DFT results

According to r²SCAN+rVV10//rev-vdW-DF2, CH3C(O)O* + O* → CH2C(O)O* + OH* on Ir(111) (remark: not checked against measurements) has a reaction energy at infinite separation of the adsorbed species of 0.55 eV.
According to r²SCAN with HSE06 band edges + a hydrogenic model with r²SCAN's band mass, substitutional H on the O site in WO3 (tungsten(VI) oxide) in P21/c, #14 (occupying 4e with 2 W neighbours at an average 1.91 Å) (remark: a lower state may be missing; the host's gap is unsure; this method missed its lab check) has a trap level Et − Ev (1+/0) of 3.09 eV and a trap depth Ec − Et (1+/0) of 0.01 eV.
At the BEEF-vdW on rev-vdW-DF2 geometries level, an ordered monolayer of the carboxylic acid C13H23F3O2 (R-COOH → RCOO* + ½ H2, R = 12,12,12-trifluorododecyl) on bare Mo(110) surface (packing density 4.77 molecules/nm², 1 per supercell) (remark: this kind of calculation missed its lab check; such changes were mostly too negative; a carboxylate has bent over, and binds through its carbon too) shows a work function difference (coated minus uncoated) of 0.73 eV.
According to PBEsol ΔSCF on r²SCAN+rVV10 geometries, an N atom (in C9H24HfN3; bonded to 2 C and Hf; one of 2 alike) of the adsorbed product of the step Hf(NEtMe)4 → Hf(NEtMe)3* + NEtMe* on bare Si(100) slab with p(2×2) dimer buckling (at a coverage of 0.85/nm²) (remark: its lab check passed, but had no case like this; the product may have lower forms) has a N 1s core ionization energy (relative to the vacuum level of the surface with no adsorbate, calibrated using one experimental peak) of 403.53 eV.